DFT results

aqueous conversion of [Ti(C6H6O7)(OH)(H2O)2] (distorted octahedral, doublet, ligand bound by 1 alcohol OH and 2 carboxyl O, protonated at carboxyl O and coordinated alcohol O) to [Ti(C6H5O7)(H2O)3] (octahedral, doublet, ligand bound by 1 alcohol O and 2 carboxyl O, protonated at carboxyl O), balanced by liquid water; ligand, in any protonation state: citrate by PBE0-D3(BJ)/SMD//B3LYP-D4 with no outer waters (remark: not checked against measurements) -> standard-state Gibbs free energy change (25 °C) -5.6 kJ/mol